Calculated properties

the decomposition of surface-bound BCl3 to surface-bound BCl2 and chlorine adatom on Co(0001) was studied in rev-vdW-DF2, where its stretched Cl-B bond length in the TS geometry (bond breaking) equals 2.10 Å, its ν_imag of the transition state (magnitude, slab frozen) equals 128 1/cm, its net Bader charge on the adsorbate in the activated complex equals -0.68 e and its zero-point energy correction to the forward activation energy equals -0.02 eV.